Computed values

r2SCAN+rVV10 shifted to the HSE06 gap gives tetragonal Li₂SrSiTe₄ (I4̄2m, no. 121) a refractive index at 589 nm (across c) of 2.81 and a refractive index at 589 nm (along c) of 2.71.
r2SCAN shifted to the HSE06 gap gives TlHgRu2O8 (C2/m) a refractive index at 589 nm (at 12° from a) of 2.08, a refractive index at 589 nm (at 23° from c) of 2.38 and a refractive index at 589 nm (along b) of 2.91.
r2SCAN shifted to the HSE06 gap predicts that trigonal KRhIO₆ (P312, no. 149) has a refractive index at 589 nm (across c) of 2.75 and a refractive index at 589 nm (along c) of 1.92.
r2SCAN shifted to the HSE06 gap + SOC gives monoclinic NaCaBiO₃ (C2/c, no. 15) a refractive index at 589 nm (at 33° from a) of 2.39, a refractive index at 589 nm (along b) of 2.71 and a refractive index at 589 nm (at 53° from c) of 2.78.